{"formula": "PdP", "sg": "P63/mmc", "xc": "DFT (r2SCAN)", "degree of current spin polarization (negative when minority-spin dominated) [%]": 0.00, "minimum plasma frequency over all directions [eV]": 5.63, "maximum plasma frequency over all directions [eV]": 7.60, "product of bulk resistivity and electron mean free path [10⁻¹⁶ Ω m²]": 10.0, "best-axis ρλ product [10⁻¹⁶ Ω m²]": 6.9, "highest ρλ among the transport axes [10⁻¹⁶ Ω m²]": 13.0}
{"formula": "Tl2Te2O7", "sg": "P1", "xc": "DFT (r2SCAN)", "calculated band gap [eV]": 1.08}
{"formula": "Ba₃La₂Ge₂Se₄", "sg": "R-3m", "xc": "r²SCAN+rVV10, from the optical spectrum", "plasma frequency of the conduction electrons [eV]": 2.00}
{"formula": "Re₂Os₇Pt", "sg": "P-6m2", "xc": "DFT (r2SCAN)", "magnetic moment [Bohr magnetons per atom]": 0.00}
{"formula": "CaZnSiH", "sg": "P4/nmm", "xc": "r²SCAN, from the Fermi surface", "direction-averaged plasma frequency [eV]": 4.76}
{"formula": "HoCo₂B₂", "sg": "I4/mmm", "xc": "DFT (r2SCAN)", "degree of current spin polarization (negative when minority-spin dominated) [%]": 0.00}
{"formula": "K₃Bi₃Ti₄V₂O₁₈", "sg": "P2", "xc": "DFT (r2SCAN)", "density ρ [g/cc]": 5.57, "signed distance to the hull of all other phases (positive above) [meV per atom]": 38, "E_coh [eV per atom]": 5.50}
{"formula": "MgW2O6", "sg": "P21/c", "xc": "DFT-PBEsol", "bulk modulus B [GPa]": 187}
{"formula": "Sr6La3Ga2GeV6O27", "sg": "P-31m", "case": "double counting: following, bands: r2scan, kelvin: 600", "xc": "r²SCAN+DMFT at 600 K", "relative change in resistivity for a tenfold reduction in the assumed scattering rate [%]": 37, "electronic thermal conductivity κe in the paramagnetic state at 600 K from DMFT [W/mK]": 1.9}
{"formula": "Ag₃AuIn₂Ga₂Te₈", "sg": "P-4", "case": "temperature: 300", "xc": "Boltzmann equation in r²SCAN+rVV10", "r2SCAN BTE lattice thermal conductivity at 300 K, averaged over x, y and z [W/mK]": 0.51, "lowest directional κL at 300 K (r2SCAN, phonon BTE) [W/mK]": 0.42, "κL,max/κL,min at 300 K (r2SCAN, BTE)": 1.31, "mean relative phonon linewidth at 300 K (BTE, r2SCAN) [%]": 6.30}
{"formula": "PbHfV₂O₈", "sg": "P-1", "xc": "DFT (r2SCAN)", "calculated band gap [eV]": 2.18}
{"formula": "lanthanum oxycarbonate (La₂O₂(CO₃))", "sg": "Cmcm", "xc": "DFT (r2SCAN)", "magnetic moment [Bohr magnetons per atom]": 0.00}
{"formula": "LuCuZnAs₂", "sg": "P3m1", "case": "temperature: 300", "xc": "DFT (r2SCAN)", "c-axis κ_lat at 300 K from first-principles Boltzmann transport (r²SCAN) [W/mK]": 1.60}
{"formula": "boron arsenide (BAs)", "sg": "P6₃mc", "case": "(21-30) surface", "xc": "DFT (r2SCAN)", "surface energy [J/m2]": 1.54}
{"formula": "FeHfTe", "sg": "F-43m", "xc": "DD-r²SCANH with spin-orbit coupling", "calculated band gap [eV]": 1.63}
{"formula": "aluminum phosphide (AlP)", "sg": "P4₂/mnm", "case": "compare: structure", "xc": "PBEsol against the same structure relaxed again", "E − E_ref (PBEsol, ref: lower-energy structure in the trial report) [meV per atom]": 71}